transition-state theory on optB88-vdW//r²SCAN+rVV10 gives the reaction O-H* + MoOCl4 → O-MoOCl3* + HCl at a full inhibitor layer of butylphosphonic acid (bound by BuPO3H2 + OH* → PC4H10O3* + H2O; 3.4 per nm²), less one molecule per cell, on amorphous SiO2 with 4.1 OH per 100 Å² of surface (10 Pa gas pressure, 1.45 nm² cell) (remark: not checked against measurements; one patch of a glass that a learned potential made; the slab has a lower form; with estimated vibrations) a log k (base 10, k in s⁻¹) for the surface reaction from the adsorbed state at 400 °C of -3.1. transition-state theory on ωB97M-V//r²SCAN+rVV10 predicts that the reaction BuNH2 → C4H10N* + H* (by N-H scission, opening one of the surface's Si-N bonds; BuNH2 = butylamine) on amorphous Si3N4 with 4.3 NH2 and 4.3 NH per nm² (1.16 nm² cell, gas at 10 Pa) (remark: r2SCAN+rVV10 missed its lab check on sticking probabilities; its edge-sharing tetrahedra may be unusually reactive; one patch of a glass that a learned potential made; the slab has a lower form; with estimated vibrations) has a log k (base 10, k in s⁻¹) for the surface reaction from the adsorbed state at 250 °C of -2.9.